DFT results

- Ca5Au4Ge (P4/mmm), (101) surface, 10.4 Å film: DFT-HSE06 E_vac − E_F 3.30 eV